Simulation summary

According to PET-OMat-S (machine-learned potential), a sheet of TiPtSTe3 (biaxial in-plane strain ε = -1.5%) has an E_strain of 3.464 meV per atom and an avg. in-plane σ_2D (tension > 0) of -0.987 N/m.
At the MACE-MPA-0 (machine-learned potential) level, a sheet of GeCrTe3 (biaxial in-plane strain ε = +1%) shows an E_strain of 1.704 meV per atom and an avg. in-plane σ_2D (tension > 0) of 0.639 N/m.
At the PET-OMat-S+D3(BJ) (machine-learned potential) level, elemental selenium (P3121) (-3% (0001) biaxial strain) shows an E_strain of 4.495 meV per atom and a mean in-plane normal stress in the tension-positive convention of -0.967 GPa.
According to PET-MAD-S 1.6 (machine-learned potential), Cu2InAlSe4 (P-3m1) (under uniaxial strain of +2.25% in the [11-20] direction, other dimensions fixed) has an E_strain of 2.760 meV per atom and a uniaxial stress (tension positive) of 1.590 GPa.
According to MACE-MPA-0 (machine-learned potential), Ba2Sr2Sn3Si5 (Cm) (-3% (001) biaxial strain) has an E_strain of 5.789 meV per atom and a mean in-plane normal stress in the tension-positive convention of -1.137 GPa.
At the SevenNet-l3i5 (machine-learned potential) level, ZrNbN2 (P-6m2) (-3% (0001) biaxial strain) shows an E_strain of 35.61 meV per atom and a mean in-plane normal stress in the tension-positive convention of -17.03 GPa.
According to MACE-MPA-0 (machine-learned potential), Na2SO (P31m) (+2% (0001) biaxial strain) has an E_strain of 3.038 meV per atom and a mean in-plane normal stress in the tension-positive convention of 1.314 GPa.
At the SevenNet-0 (machine-learned potential) level, Ni3Sn2Sb2 (Cm) (+1% (001) biaxial strain) shows an E_strain of 0.817 meV per atom and a mean in-plane normal stress in the tension-positive convention of 0.701 GPa.
According to PET-OMat-S (machine-learned potential), NbNi9Ga2 (P4/mmm) (+2% biaxial strain in the (001) plane, other dimensions held) has an E_strain of 11.60 meV per atom and a mean in-plane normal stress in the tension-positive convention of 7.458 GPa.
According to GGA-PBE, Si2CN4 (Aea2) (+2.4% (001) biaxial strain) has an E_strain of 19.49 meV per atom and a mean in-plane normal stress in the tension-positive convention of 9.501 GPa.
According to PET-MAD-S 1.6 (machine-learned potential), ScInAl2N4 (P3m1) (-2.25% (11-20) biaxial strain, out-of-plane dimension fixed) has an E_strain of 16.40 meV per atom and a mean in-plane normal stress in the tension-positive convention of -9.674 GPa.
At the rev-vdW-DF2 level, CdCl2 (R-3m) (-1.5% biaxial strain in the (0001) plane) shows an E_strain of 2.865 meV per atom and a mean in-plane normal stress in the tension-positive convention of -1.025 GPa.
According to rigid-ion Morse (force field), Ba2ZrTiO6 (P4mm) (-3% (110) biaxial strain, out-of-plane dimension fixed) (remark: doubtful) has an E_strain of 34.52 meV per atom and a mean in-plane normal stress in the tension-positive convention of -14.66 GPa.
At the PET-MAD-S 1.6 (machine-learned potential) level, Pt3PdGe2Si2 (Pm) (+1.5% (010) biaxial strain, out-of-plane dimension fixed) shows an E_strain of 6.935 meV per atom and a mean in-plane normal stress in the tension-positive convention of 4.545 GPa.
According to PBE+SOC, HfSiC2 (P63mc) (+1.5% (10-10) biaxial strain) has an E_strain of 5.742 meV per atom and a mean in-plane normal stress in the tension-positive convention of 4.550 GPa.
At the LDA level, antiferrodistortive strontium titanium oxide (-2% (001) biaxial strain) shows an E_strain of 10.83 meV per atom and a mean in-plane normal stress in the tension-positive convention of -7.698 GPa.